1. Ta2WMo2 (Cm), (010) surface, 9.1 Å film: PET-OMat-S (machine-learned potential) E_surf 2.74 J m⁻²